First-principles data

- monoclinic Gd$_2$MoO$_6$: r2SCAN meta-GGA ΔG_OH* 2.78 eV, η$_{OER}$ 1.55 V, Gibbs free energy change for converting adsorbed OH to adsorbed O 2.11 eV, absolute deviation of ΔG_O − ΔG_OH from 1.6 eV 0.51 eV